Simulation summary

* Li5VB4 [R-3m]: phonons alone in r2SCAN, at 300 K electron MFP at 300 K from r²SCAN 12.8 nm
* SnZr₂B₂ [P6̄m2, no. 187]: phonons alone in r2SCAN, at 300 K electron MFP at 300 K from r²SCAN 19.7 nm
* Li2PdPt [P-3m1]: phonons alone in r2SCAN, at 300 K electron MFP at 300 K from r²SCAN 29.2 nm
* Co₂P [Fm3̄m, no. 225]: phonons alone in r2SCAN, at 300 K electron MFP at 300 K from r²SCAN 18.2 nm